An H atom (of a hydroxyl; nearest O at 0.973 and 1.98 Å; its O has Ga at 1.91 Å (which has 4 O), In at 2.24 Å (5 O), Zn at 2.33 Å (5 O)) at interstitial H (charge -1; as a hydroxyl; nearest metals Ga at 2.5 Å, Zn at 2.6 Å, Ga at 2.6 Å, In at 2.8 Å and Ga at 3.0 Å) in amorphous InGaZnO4 cooled from the melt at 270 K/ps was studied in HSE06 on r2SCAN geometries (remark: such values missed their lab check, which had only other elements; a learned potential made the glass; metals trap two of the electrons, and in HSE06 such forms are almost never as stable as charge +1; includes a lasting rearrangement of the glass), where its quadrupolar coupling C_Q(²H) equals 0.268 MHz and its asymmetry η_Q of the quadrupole coupling tensor equals 0.04.